{"compound": "orthorhombic TmCoSi₂", "space_group": "Cmcm, #63", "system": "(110) surface, no spin", "method": "r2SCAN", "surface energy σ [J/m2]": 1.69}
{"compound": "half-Heusler HoPtBi", "method": "r2SCAN", "mean atomic volume [A^3/atom]": 24.7}
{"compound": "tetragonal Be₅Te₃Se₂", "space_group": "I4̄m2, #119", "method": "HSE06", "theoretical minimum direct band gap [eV]": 2.68}
{"compound": "monoclinic Tl₂Se₅", "space_group": "C2/m, #12", "system": "(100) surface", "method": "r2SCAN", "surface energy σ [J/m2]": 0.14}
{"compound": "LiScSi₂O₆ pyroxene", "space_group": "C2/c, #15", "system": "(100) surface", "method": "r2SCAN", "surface energy σ [J/m2]": 1.15}
{"compound": "tetragonal SrSnO₃", "system": "(211) surface", "method": "r2SCAN", "surface energy σ [J/m2]": 1.44}
{"compound": "tetragonal InGe₂Sb", "space_group": "I4̄2d, #122", "method": "r2SCAN+rVV10", "r2SCAN BTE mean free path Λ50 at 50% thermal conductivity accumulation at 300 K [nm]": 281.9, "fractional four-phonon contribution to the inverse lifetime of heat-carrying phonons at 300 K from Boltzmann transport theory at the r2SCAN level [%]": 20.0}
{"compound": "orthorhombic Na₂Pd₃Sn₅", "space_group": "Pnma, #62", "method": "r2SCAN", "G-modulus [GPa]": 22, "elastic modulus [GPa]": 59}
{"compound": "hexagonal PbTaS₂", "space_group": "P6₃/mmc, #194", "method": "r2SCAN", "ΔEf [eV/atom]": -1.01}
{"compound": "trigonal InGeTe₃", "space_group": "P3̄1m, #162", "system": "(0001) surface", "method": "r2SCAN", "surface energy σ [J/m2]": 0.04}
{"compound": "triclinic Ti₂ON₂", "space_group": "P1, #1", "method": "HSE06", "mean atomic volume [A^3/atom]": 10.4}
{"compound": "Cu2CdSnTe4", "space_group": "I-42m", "system": "gap: HSE06, wavelength: 193, period: 100, width: 30, height: 150", "method": "Meep, on r2SCAN+rVV10 with the gap of HSE06", "wire grid polarizer contrast ratio at 193 nm [dB]": 23.5, "193 nm transmittance as a wire-grid polarizer [%]": 30}
{"compound": "orthorhombic Hf₃C₂O", "space_group": "Immm, #71", "system": "(001) surface", "method": "r2SCAN", "surface energy σ [J/m2]": 2.18}
{"compound": "Heusler Au₂MnAl", "method": "r2SCAN", "remark": "the magnetic order is undecided", "net magnetization [Bohr magnetons per atom]": 1.03, "observed": "saturation moment per atom 0.775 μB"}
{"compound": "hexagonal Li₈TiS₆", "space_group": "P6₃cm, #185", "method": "r2SCAN", "ΔEf [eV/atom]": -1.51}
{"compound": "orthorhombic HfVMo", "space_group": "Imma, #74", "system": "(100) surface", "method": "r2SCAN", "surface energy σ [J/m2]": 2.71}